compound  space group  case  theory  remark  result
hexagonal TaMoRh₃Co₃  P6̄m2  neutral Hᵢ, supercell size: 24 atoms  HSE06 hybrid DFT  doubtful: the result may have an error that comes from the set-up or the analysis  density of states within about 0.4 eV of the Fermi level 0.344 states/eV per atom
monoclinic In₃AlP₂SbAs  Cm  -  r2SCAN meta-GGA  -  mean distance from As to its 4 nearest neighbours 2.608 Å; mean distance from Sb to its 4 nearest neighbours 2.718 Å
monoclinic Y₂ScAlN₄  C2/m  Zr_Y, substituted fraction x = 1/8  BEEF-vdW  doubtful: it includes the strain energy of another functional's geometry  substitution energy -0.43 eV
Ge3Si2  I41/amd  (001) surface, 7.0 Å film, hydrogen-capped  GGA-PBEsol  -  ionization potential 5.02 eV
monoclinic Mn₅Fe₂  C2/c  -  GGA-PBEsol  -  volume 10.2 Å³/atom
Sr4Mg2In6Al7Cd  C2  close pair  optB88-vdW  -  density of states within about 0.4 eV of the Fermi level 0.281 states/eV per atom
Ti6N2O  P-31m  Bi substituting for Ti, 5.56% Bi  r2SCAN meta-GGA  -  density of states within about 0.4 eV of the Fermi level 0.550 states/eV per atom
trigonal Ta₂W₄CN₅  P3m1  -  r2SCAN meta-GGA  -  density of states within about 0.4 eV of the Fermi level 0.329 states/eV per atom
chalcopyrite ZnSiAs₂  -  Te_As, substituted fraction x = 1/16  SOGGA  -  substitution energy 1.15 eV
(100)-oriented tetragonal Pt₂AuGa₂ surface  P4/mbm  14.8 Å thick  DFT-LDA  -  calculated band gap 0.00 eV
Na4Li4HfSnO8  P-1  -  GGA-PBEsol  doubtful  hole mass (harmonic mean over directions) 1.440 m_e
(100)-oriented orthorhombic Sc₂Si₃ surface  Fdd2  6.7 Å thick  r2SCAN meta-GGA  -  mean distance to the nearest neighbour 2.539 Å; distance between the film's outermost nuclei 5.823 Å; shortest distance between two atoms 2.373 Å